Calculated properties

Al on Si's site next to a vacancy of Si in 4H-SiC (P63mc) (on the hexagonal site of Si and the quasi-cubic site of Si, net spin 1 μB at charge 0 and 2 μB at charge -1, in a metastable form at charge 0) was studied in r²SCAN (remark: the same atoms are lower as another defect; may be a broken-symmetry spin state; the spin is unsure; the pair isn't bound at some charges; such barriers missed their lab check, and real ones can be far lower), where its classical capture barrier from the configuration-coordinate curves (hole capture at charge -1) equals 0.06 eV and its Marcus capture barrier (hole capture at charge -1) equals 0.03 eV.
Silicon replacing gallium neighboring an interstitial hydrogen atom in GaN (total magnetic moment 1 μB for q = +1 and 0 μB for q = 0) was studied in HSE (remark: one charge is never the lowest (negative U); the pair isn't bound at some charges; such barriers missed their lab check, and real ones can be far lower), where its classical capture barrier from the configuration-coordinate curves (electron capture at charge +1) equals 0.10 eV, its Marcus capture barrier (electron capture at charge +1) equals 0.11 eV and its Marcus capture barrier (hole capture at charge 0) equals 0.00 eV.